Simulation summary

crystal  symmetry  theory  net moment [μB/atom]
La3Mg3PdGe2  P-62m  DFT (r2SCAN)  0.00